Simulation summary

- amorphous oxide of In and Zn in the atomic ratio 1:5, O atom (neighbours Zn at 1.98 Å (which has 4 O), Zn at 2.01 Å (4 O), Zn at 2.02 Å (4 O), Zn at 2.14 Å (4 O), Zn at 2.24 Å (4 O); 2.37 Å from the defect) at an O vacancy (charge +2; the missing O was bonded to 4 Zn; nearest metals Zn at 1.7 Å, Zn at 2.4 Å, Zn at 2.7 Å, Zn at 2.9 Å and In at 3.1 Å): LAK with a full core hole on r²SCAN geometries (remark: such values missed their lab check; a learned potential made the glass; includes a lasting rearrangement of the glass) E_onset(with defect) − E_onset(without defect) for the same atom's O K-edge absorption -0.16 eV, O K-edge NEXAFS centroid shift referenced to the same atom without the defect -0.80 eV
- amorphous In-Ga-Zn-O (In:Ga:Zn = 10:1:1), O atom (of a hydroxyl; neighbours Zn at 2.05 Å (which has 5 O), In at 2.26 Å (6 O), In at 2.27 Å (6 O); H at 0.968 Å; 0.97 Å from the defect) at interstitial H (charge +1; as a hydroxyl; nearest metals Zn at 2.5 Å, In at 2.7 Å, In at 2.8 Å, In at 2.8 Å and In at 3.4 Å): r²SCAN with a full core hole (remark: such values missed their lab check; a learned potential made the glass) E_onset(with defect) − E_onset(without defect) for the same atom's O K-edge absorption 1.95 eV, O K-edge NEXAFS centroid shift referenced to the same atom without the defect 0.97 eV
- amorphous In-Ga-Zn-O (In:Ga:Zn = 3:1:2), O atom (neighbours Zn at 1.97 Å (which has 4 O), In at 2.10 Å (6 O), In at 2.19 Å (4 O), In at 2.42 Å (7 O); 3.58 Å from the defect) at an O vacancy (charge 0; the missing O was bonded to 3 In and 1 Ga; nearest metals In at 1.9 Å, In at 2.1 Å, In at 2.3 Å, Ga at 2.9 Å and Zn at 3.3 Å): r²SCAN with a full core hole (remark: such values missed their lab check; a learned potential made the glass) E_onset(with defect) − E_onset(without defect) for the same atom's O K-edge absorption 0.32 eV, O K-edge NEXAFS centroid shift referenced to the same atom without the defect 0.21 eV
- amorphous InGaZnO4 cooled from the melt at 3 K/ps, O atom (neighbours Ga at 1.95 Å (which has 4 O), Ga at 2.00 Å (4 O), In at 2.07 Å (4 O), Zn at 2.11 Å (5 O); 2.44 Å from the defect) at an O vacancy (charge +2; the missing O was bonded to 2 In, 1 Ga and 1 Zn; nearest metals Zn at 2.0 Å, In at 2.4 Å, Ga at 2.6 Å, In at 2.8 Å and Zn at 3.2 Å): r²SCAN with a full core hole (remark: such values missed their lab check; a learned potential made the glass) E_onset(with defect) − E_onset(without defect) for the same atom's O K-edge absorption 0.62 eV, O K-edge NEXAFS centroid shift referenced to the same atom without the defect -0.04 eV
- amorphous In-Ga-Zn-O (In:Ga:Zn = 2:3:1), O atom (neighbours Ga at 1.76 Å (which has 3 O), In at 2.06 Å (6 O), Zn at 2.17 Å (5 O); 3.11 Å from the defect) at an O vacancy (charge +2; the missing O was bonded to 2 In and 2 Ga; nearest metals Ga at 2.4 Å, In at 2.5 Å, Ga at 2.6 Å, In at 2.9 Å and In at 3.6 Å): r²SCAN with a full core hole (remark: such values missed their lab check; a learned potential made the glass) E_onset(with defect) − E_onset(without defect) for the same atom's O K-edge absorption -1.39 eV, O K-edge NEXAFS centroid shift referenced to the same atom without the defect -0.16 eV
- amorphous oxide of In and Ga in the atomic ratio 2:1, O atom (of a hydroxyl; neighbours In at 2.09 Å (which has 5 O), In at 2.14 Å (6 O), In at 2.55 Å (6 O); H at 0.992 Å; 0.99 Å from the defect) at interstitial H (charge +1; as a hydroxyl; nearest metals In at 2.5 Å, In at 2.5 Å, In at 2.8 Å, In at 3.0 Å and In at 3.1 Å): LAK with a full core hole on r²SCAN geometries (remark: such values missed their lab check; a learned potential made the glass) E_onset(with defect) − E_onset(without defect) for the same atom's O K-edge absorption 2.20 eV, O K-edge NEXAFS centroid shift referenced to the same atom without the defect 1.06 eV
- amorphous oxide of Ga and Zn in the atomic ratio 5:1, O atom (neighbours Ga at 1.80 Å (which has 4 O), Ga at 1.86 Å (6 O), Ga at 2.33 Å (5 O); 3.69 Å from the defect) at an O vacancy (charge 0; the missing O was bonded to 3 Ga; nearest metals Ga at 1.3 Å, Ga at 1.4 Å, Ga at 3.0 Å, Ga at 3.2 Å and Ga at 3.5 Å): r²SCAN with half a core hole (remark: such values missed their lab check; a learned potential made the glass; includes a lasting rearrangement of the glass) E_onset(with defect) − E_onset(without defect) for the same atom's O K-edge absorption -0.49 eV, O K-edge NEXAFS centroid shift referenced to the same atom without the defect 0.01 eV
- amorphous In-Ga-Zn-O (In:Ga:Zn = 1:4:1), O atom (neighbours Ga at 1.82 Å (which has 4 O), Ga at 1.87 Å (5 O), Ga at 2.03 Å (5 O); 2.81 Å from the defect) at an O vacancy (charge 0; the missing O was bonded to 1 In and 2 Ga; nearest metals Ga at 1.8 Å, In at 1.8 Å, Ga at 2.6 Å, Ga at 3.3 Å and Ga at 3.3 Å): r²SCAN with half a core hole (remark: such values missed their lab check; a learned potential made the glass) E_onset(with defect) − E_onset(without defect) for the same atom's O K-edge absorption -0.13 eV, O K-edge NEXAFS centroid shift referenced to the same atom without the defect 0.00 eV
- amorphous In-Ga-Zn-O (In:Ga:Zn = 3:2:1), O atom (neighbours Ga at 1.84 Å (which has 4 O), Zn at 1.96 Å (4 O), In at 2.04 Å (4 O); 2.72 Å from the defect) at an O vacancy (charge +2; the missing O was bonded to 2 In and 1 Zn; nearest metals In at 2.3 Å, In at 2.6 Å, Zn at 2.8 Å, Ga at 2.9 Å and Ga at 3.4 Å): r²SCAN with half a core hole (remark: such values missed their lab check; a learned potential made the glass) E_onset(with defect) − E_onset(without defect) for the same atom's O K-edge absorption -0.55 eV, O K-edge NEXAFS centroid shift referenced to the same atom without the defect -0.27 eV
- amorphous oxide of In and Zn in the atomic ratio 1:1, O atom (of a hydroxyl; neighbours Zn at 2.13 Å (which has 4 O), In at 2.24 Å (6 O), In at 2.40 Å (5 O); H at 0.990 Å; 0.99 Å from the defect) at interstitial H (charge +1; as a hydroxyl; nearest metals Zn at 2.2 Å, In at 2.6 Å, In at 2.7 Å, In at 2.7 Å and In at 2.9 Å): r²SCAN with half a core hole (remark: such values missed their lab check; a learned potential made the glass) E_onset(with defect) − E_onset(without defect) for the same atom's O K-edge absorption 1.83 eV, O K-edge NEXAFS centroid shift referenced to the same atom without the defect 1.14 eV
- amorphous oxide of Ga and Zn in the atomic ratio 2:1, O atom (of a hydroxyl; neighbours Ga at 1.95 Å (which has 5 O), Zn at 2.10 Å (4 O), Zn at 2.10 Å (5 O); H at 1.000 Å; 1.0 Å from the defect) at interstitial H (charge +1; as a hydroxyl; nearest metals Ga at 2.4 Å, Zn at 2.5 Å, Zn at 2.5 Å, Ga at 2.7 Å and Ga at 2.8 Å): r²SCAN with a full core hole (remark: such values missed their lab check; a learned potential made the glass) E_onset(with defect) − E_onset(without defect) for the same atom's O K-edge absorption 2.11 eV, O K-edge NEXAFS centroid shift referenced to the same atom without the defect 0.83 eV
- amorphous oxide of In and Zn in the atomic ratio 1:2, O atom (of a hydroxyl; neighbours In at 2.17 Å (which has 5 O), In at 2.33 Å (6 O), In at 2.34 Å (5 O); H at 0.970 Å; 0.97 Å from the defect) at interstitial H (charge +1; as a hydroxyl; nearest metals In at 2.5 Å, In at 2.5 Å, In at 2.6 Å, In at 2.7 Å and In at 3.5 Å): r²SCAN with half a core hole (remark: such values missed their lab check; a learned potential made the glass; includes a lasting rearrangement of the glass) E_onset(with defect) − E_onset(without defect) for the same atom's O K-edge absorption 2.32 eV, O K-edge NEXAFS centroid shift referenced to the same atom without the defect 1.27 eV